Within GGA-PBEsol, rhombohedral LiLuSi$_2$O$_6$ (space group R$\bar{3}$) is found to have a mean atomic volume of 10.3 Å^3/atom.
monoclinic yttrium chromium nitride (Y$_2$CrN$_3$) (space group C2/m) was studied in GGA-PBEsol, where its total magnetic moment per atom equals 0.00 Bohr magnetons per atom.
orthorhombic strontium zinc oxide (Sr$_2$ZnO$_3$) (space group Pnma) was studied in MACE-MPA-0+D3(BJ) (machine-learned potential), where its lowest optical phonon frequency at Γ (imaginary shown as negative) equals 54.86 cm⁻¹.
Within GGA-PBEsol, Ba3SrMg2As4 (space group Cm) is found to have a computed band gap of 0.87 eV.
Within PET-OMat-S (machine-learned potential), monoclinic La$_2$RuAg intermetallic (space group P2$_1$/m) is found to have a G$_H$ of 13.57 GPa, a Hill Young's modulus E$_H$ of 36.95 GPa, a highest zone-center phonon frequency of the computed cell of 139.7 cm⁻¹, a polycrystalline Poisson's ratio ν (Hill average) of 0.362, an isotropic aggregate V$_P$ of 2.883 km s⁻¹ and a transverse elastic wave velocity in the polycrystal of 1.341 km s⁻¹.
Within r²SCAN, tetragonal Mn$_2$Bi intermetallic (space group P4/nmm) (remark: not the ground state) is found to have a lowest optical phonon frequency at Γ (imaginary shown as negative) of 54.83 cm⁻¹.
orthorhombic CsK$_2$Bi intermetallic (space group Immm) was studied in r²SCAN+rVV10 (remark: doubtful: it includes the strain energy of another functional's geometry), where its heat of formation equals -0.55 eV atom⁻¹.
orthorhombic rubidium magnesium gold selenide (RbMgAuSe$_2$) (space group Cmme) was studied in PET-OMAD-S (machine-learned potential), where its bulk modulus equals 22 GPa.